DFT results

| crystal | space group | system | functional | remark | relaxation energy in charge state -1, from the equilibrium geometry of charge state -2 [eV] | dimensionless Huang–Rhys coupling constant S for the defect relaxing in charge state -1 from its charge -2 geometry | energy of the effective phonon mode at charge -1, 1D configuration coordinate for the -1/-2 transition [meV] | relaxation energy in charge state -2, from the equilibrium geometry of charge state -1 [eV] | dimensionless Huang–Rhys coupling constant S for the defect relaxing in charge state -2 from its charge -1 geometry | energy of the effective phonon mode at charge -2, 1D configuration coordinate for the -1/-2 transition [meV] |
|---|---|---|---|---|---|---|---|---|---|---|
| monoclinic HfO2 | P21/c | La on Hf's site next to a vacancy of O, on the O site with 3 Hf neighbours at a mean 2.08 Å, net spin 0 μB at charge -1 and 1 μB at charge -2 | HISS | such values missed their lab check | 0.88 | 22 | 33 | 0.79 | 19 | 32 |